1. WFe$_{2}$Ni intermetallic in P4/mmm: SCAN magnetization M 0.50 μB per atom